Simulation summary

crystal, case, method, conduction band minimum below the vacuum level [eV]
Ag₂F₄Pd, "(010)-cut slab, about 9 Å thick (on the ordered crystal's own axes), with Cl for the outermost F", r²SCAN, 4.67